Simulation summary

When CO2(ads) → CO(ads) + O(ads) on Rh(111) at an O precoverage of 9.9 nm⁻² (A = 1.01 nm²) is calculated with RPBE//rev-vdW-DF2 (remark: the layer rearranges into a higher form than its reference, and a lower one may exist; the search may have missed a lower arrangement of the layer), the ETS − E(separately adsorbed products) is 1.05 eV. We ran PBEsol (partly with r²SCAN force constants) + T-matrix and Boltzmann transport on a Co dopant on an In site (Co(In)) in bixbyite In2O3 (Ia-3, no. 206) (S6-symmetric In site, q = +1, 1 unpaired electron(s), no free-carrier scattering, 1×10²⁰ cm⁻³) (remark: the same calculation in r2SCAN missed its lab check on dopants that give free carriers; the defect's scattering is probably a little low; leaves out scattering by the defect's spin or reorientation; the change in the bonds probably reaches beyond the atoms calculated; sensitive to a small gap between the defect's levels) and found that its lattice thermal conductivity reduction at 300 K is 6.5 % and its added lattice thermal resistivity Δ(1/κL) at 300 K is 5.4 m K/kW. We ran harmonic transition-state theory on RPBE//rev-vdW-DF2 on SiH3Cl* → SiH2Cl* + H* on Co-precovered, Si-terminated CoSi2(111) (5.4 Co/nm²) (A = 1.12 nm²) (remark: DFT didn't follow the whole path) and found that its lg(k_rev/s⁻¹) at 300 °C, site-normalised, unit coverages is 10.0 and its log10 of the fraction of gas-phase collisions with the surface that lead to reaction at 300 °C is 0.0. We ran r²SCAN+rVV10 + harmonic transition-state theory on rescaled r²SCAN geometries and vibrations on diffusion of interstitial Br in TaN (P-62m, no. 189) (Br on the N site with that atom kicked out in the ground state, along the fastest diffusion direction, [001], at 1 bar Br2, assuming a dilute solution and no compound formation) (remark: not checked against measurements; the small cell strains the interstitial, raising its energy; the small cell strains the saddle, raising its energy; one saddle of the network is mostly a move of host atoms, with an assumed prefactor; a lower path may have been missed) and found that its base-10 logarithm of the permeability in atoms per meter per second at 100 °C is -154.4, its base-10 logarithm of the permeability in atoms per meter per second at 400 °C is -77.8 and its base-10 logarithm of the permeability in atoms per meter per second at 800 °C is -42.3.